With r2SCAN+rVV10, we obtain for the reaction AsH3(g) → AsH2* + H* (dissociative adsorption; AsH2 goes to the Ga atom and H to the As atom) at two bonded surface atoms (bare Ga and bare As) on bare GaAs (110) slab subjected to −3.0% in-plane strain (1.27 nm² cell) an interatomic distance of the newly created As-Ga bond in the reaction product of 2.43 Å and an interatomic distance of the newly created H-As bond in the reaction product of 1.55 Å.